bare p(2×2) buckled-dimer (100) surface of silicon modified by adding 6.8 chlorine atoms per square nanometer, recoil ejection of SiCl from the surface, T = 0 K, supercell area 1.18 nm², outward normal recoil of the whole SiCl species, with its Si atom 1.94 Å deeper than the topmost atom and 3 Si–Si bonds to the surface by r²SCAN+rVV10 on r²SCAN geometries (remark: the same calculation in r2SCAN missed its lab check on differences between elements' cohesive energies) => rigid separation energy of neutral SiCl from the surface (no atoms relaxed) 6.50 eV